crystal, space group, system, method, remark, result
GeO6PbTe, "P312, #149", "(11-20) face, 7.7 Å thick layer", r2SCAN, -, ionization energy 7.43 eV
Ag8CuIn3, P3m1, -, r2SCAN+rVV10+SOC, -, density of states within about 0.4 eV of the Fermi level 0.278 states/eV per atom
AuNbRh, "I4mm, #107", -, r2SCAN+D3(BJ), -, formation energy -0.36 eV per atom
MgSe4Zn3, "P-43m, #215", "Te_Se center, substituted fraction x = 1/16", HSE06, doubtful: it includes the strain energy of another functional's geometry, substitution energy 0.72 eV
CrMoNa2O4, "P2/m, #10", -, r2SCAN, doubtful, density of states within about 0.4 eV of the Fermi level 0.073 states/eV per atom; spin polarisation near the Fermi level 11.10 %; largest spin moment on one atom 2.508 μB
GaRhTiV, "F-43m, #216", "(110) face, 4.3 Å thick layer", PBEsol, -, surface energy 2.16 J/m²
Hf3Si2, P4/mbm, "Ga substituting for Si, 1 in 12", PBEsol, -, density of states within about 0.4 eV of the Fermi level 0.662 states/eV per atom
CdS2Zn, "I-42d, #122", "(110) face, 4.0 Å thick layer", r2SCAN, -, computed smallest direct gap 2.825 eV
magnesium boron nitride (Mg3BN3), "P4/mmm, #123", "Ag_Mg center (4-fold site), substituted fraction x = 1/24", PET-OMat-S (machine-learned potential), -, substitution energy 2.54 eV
CoNi4Pd, "P3m1, #156", -, AM05, doubtful: it includes the strain energy of another functional's geometry, formation energy 0.06 eV per atom
Fe8Si, I4/mmm, "(101) surface, 6.2 Å film", HISS, -, density of states within about 0.2 eV of the Fermi level 0.232 states/eV per atom; spin polarisation near the Fermi level -17.42 %; largest spin moment on one atom 3.212 μB
PtRuScSn, "I-4m2, #119", "(100) face, 10.7 Å thick layer", HISS, -, work function 4.03 eV